Within GGA-PBEsol, Sn₂AsI₂ (P3̄m1, #164) is found to have an Allen–Dynes logarithmic average frequency of 5.8 meV, a London magnetic penetration depth of the defect-free crystal of 101 nm, an intrinsic coherence length ξ0 of 81 nm, a Fermi-surface variation of the superconducting energy gap Δ of 30 % and a λep⟨(ħω)²⟩ of 58 meV².
AgTe₂ (Pa3̄, #205) was studied in GGA-PBEsol, where its Allen–Dynes logarithmic average frequency equals 6.9 meV, its London magnetic penetration depth of the defect-free crystal equals 81 nm, its intrinsic coherence length ξ0 equals 71 nm, its Fermi-surface variation of the superconducting energy gap Δ equals 36 % and its λep⟨(ħω)²⟩ equals 75 meV².
ScRu₂Al (Fm3̄m, #225) was studied in r2SCAN meta-GGA, where its Allen–Dynes logarithmic average frequency equals 17.4 meV, its r2SCAN London penetration depth λL in the clean limit equals 43 nm, its r2SCAN superconducting coherence length in the clean limit equals 138 nm, its relative width of the superconducting gap distribution on the Fermi surface (r2SCAN functional) equals 40 % and its electron–phonon coupling constant times mean square phonon energy in r2SCAN equals 227 meV².
Within GGA-PBEsol, full-Heusler Ru₂TiGa is found to have an Allen–Dynes logarithmic average frequency of 19.9 meV, a London magnetic penetration depth of the defect-free crystal of 51 nm, an intrinsic coherence length ξ0 of 312 nm, a Fermi-surface variation of the superconducting energy gap Δ of 64 % and a λep⟨(ħω)²⟩ of 230 meV².
Within GGA-PBEsol, CaLaSi₄ (P6/mmm, #191) is found to have an Allen–Dynes logarithmic average frequency of 12.0 meV, a London magnetic penetration depth of the defect-free crystal of 54 nm, an intrinsic coherence length ξ0 of 141 nm, a Fermi-surface variation of the superconducting energy gap Δ of 26 % and a λep⟨(ħω)²⟩ of 408 meV².
D022-TiGa3 (I4/mmm) was studied in r2SCAN meta-GGA, where its Allen–Dynes logarithmic average frequency equals 18.8 meV and its electron–phonon coupling constant times mean square phonon energy in r2SCAN equals 110 meV².
Within GGA-PBEsol, CaPdBi (F4̄3m, #216) is found to have an Allen–Dynes logarithmic average frequency of 9.8 meV, a London magnetic penetration depth of the defect-free crystal of 53 nm, an intrinsic coherence length ξ0 of 1194 nm and a λep⟨(ħω)²⟩ of 63 meV².
ScTiN₂ (R3̄m, #166) was studied in GGA-PBEsol, where its Allen–Dynes logarithmic average frequency equals 43.7 meV, its London magnetic penetration depth of the defect-free crystal equals 40 nm, its intrinsic coherence length ξ0 equals 519 nm, its Fermi-surface variation of the superconducting energy gap Δ equals 54 % and its λep⟨(ħω)²⟩ equals 1073 meV².
Within GGA-PBEsol, RuPtIn₂Sn₂ (R3̄m, #166) is found to have an Allen–Dynes logarithmic average frequency of 10.4 meV, a London magnetic penetration depth of the defect-free crystal of 44 nm, an intrinsic coherence length ξ0 of 253 nm, a Fermi-surface variation of the superconducting energy gap Δ of 59 % and a λep⟨(ħω)²⟩ of 109 meV².
ordered LaIn₀.₂₅Al₀.₇₅ (Amm2, #38) was studied in GGA-PBEsol, where its Allen–Dynes logarithmic average frequency equals 11.0 meV and its λep⟨(ħω)²⟩ equals 54 meV².
BaRu2Sb2 (I4/mmm) was studied in GGA-PBEsol, where its Allen–Dynes logarithmic average frequency equals 11.3 meV and its λep⟨(ħω)²⟩ equals 39 meV².
Cu₂ZrGa (Fm3̄m, #225) was studied in GGA-PBEsol, where its Allen–Dynes logarithmic average frequency equals 9.8 meV, its London magnetic penetration depth of the defect-free crystal equals 44 nm, its intrinsic coherence length ξ0 equals 1184 nm and its λep⟨(ħω)²⟩ equals 89 meV².
Within GGA-PBEsol, ZrCu4In (F-43m) is found to have an Allen–Dynes logarithmic average frequency of 12.5 meV, a London magnetic penetration depth of the defect-free crystal of 62 nm, an intrinsic coherence length ξ0 of 2278 nm and a λep⟨(ħω)²⟩ of 90 meV².
Within GGA-PBEsol, Ca2C (C2/m) is found to have an Allen–Dynes logarithmic average frequency of 19.1 meV and a λep⟨(ħω)²⟩ of 365 meV².
Li₂AgB (P3̄m1, #164) was studied in GGA-PBEsol, where its Allen–Dynes logarithmic average frequency equals 23.8 meV and its λep⟨(ħω)²⟩ equals 711 meV².
Within GGA-PBEsol, TiNb₂ (P3̄m1, #164) is found to have an Allen–Dynes logarithmic average frequency of 15.3 meV, a London magnetic penetration depth of the defect-free crystal of 57 nm, an intrinsic coherence length ξ0 of 12 nm, a Fermi-surface variation of the superconducting energy gap Δ of 17 % and a λep⟨(ħω)²⟩ of 380 meV².